r²SCAN predicts that a (110) slab of H1 N1 Sn2 Sr6 (space group Fm-3m) has a surface energy σ of 0.8 J m⁻².
r²SCAN gives the (102) surface of Cu2AlBSe4 (space group I-4) a surface energy σ of 0.5 J m⁻².
r²SCAN gives a (11-5) slab of B6 Co1 Sc1 V1 (space group P2/m) (spin polarisation off) a surface energy σ of 2.4 J m⁻².
r²SCAN gives the (011) surface of TbReCo (space group Cmcm) a surface energy σ of 1.9 J m⁻².
r²SCAN gives the (120) surface of LiIn2Ga4 (space group Fmmm) a surface energy σ of 0.5 J m⁻².
r²SCAN gives a (111) slab of F6 Fe1 Li1 Rb2 (space group Fm-3m) (differently terminated) (remark: may be polar) a surface energy σ of 0.6 J m⁻².
r²SCAN+rVV10 predicts that a (0001) slab of Ca2 N1 Na2 (space group R-3m) has a surface energy σ of 0.4 J m⁻².
r²SCAN+rVV10 predicts that a (102) slab of Ge1 Hg1 Se1 (space group P21/m) has a surface energy σ of 0.4 J m⁻².
r²SCAN gives the (11-20) surface of PtPb (space group P63/mmc) a surface energy σ of 0.8 J m⁻².
r²SCAN gives a (11-22) slab of NiAs-type manganese bismuth a surface energy σ of 0.6 J m⁻².
PBEsol predicts that a (11-26) slab of Mg2 Rh3 Sb1 (space group R-3m) has a surface energy σ of 1.5 J m⁻².
r²SCAN gives a (01-12) slab of As1 Cu1 P1 Sc1 Zn1 (space group P3m1) a surface energy σ of 0.7 J m⁻².